DFT results

Crystal; System; Method; Remark; Result
α-cristobalite SiO2(101) with 4.9 single silanols per nm²; reaction O-H* + ZrCp(NMe2)3 → O-Zr(NMe2)3* + CpH (first ligand exchange), 1.63 nm² cell; r2SCAN+rVV10; "this method missed its lab check on barriers; a barrierless path may exist; a higher saddle may lie on the way; other bonds change too"; reverse barrier (from the adsorbed products) 1.22 eV
monoclinic HfO2; Ca–Ta complex (Ca_{Hf}–Ta_{Hf}), lowest-energy configuration for each charge state; DD-r2SCAN; "the pair may not be bound; not checked against measurements"; "relaxation volume (charge -3, Fermi level at the valence band top) 13.8 Å³; relaxation volume (charge -3, Fermi level at the conduction band bottom) 10.1 Å³"